DFT results

With PET-OMat-S (machine-learned potential), we obtain for InGaZnO4 (R3m) (-0.5% uniaxial strain along [11-20]) a mean atomic volume of 12.2 Å^3/atom.
Calculations on tetragonal RbKMg2F6 (P4/mmm) (-0.8% biaxial strain in the (001) plane) with DFT (PBE) yield a mean atomic volume of 13.8 Å^3/atom.